Computed values

r2SCAN+rVV10 run on tetragonal ordered Mg0.5Zn0.5Te (I-42d) finished: cell volume per atom = 30.7 Å³/atom
DFT (r2SCAN) run on rhombohedral Fe4CoAl2 (R-3m), (01-18) facet finished: electron work function = 4.14 eV
r2SCAN+rVV10 run on AuGeAs (C2) finished: modulus of rigidity (G) = 40 GPa, elastic modulus (E) = 102 GPa
GW (G0W0 from r2SCAN) run on sodalite-type Ca4Al6O13 finished: calculated band-gap energy = 6.75 eV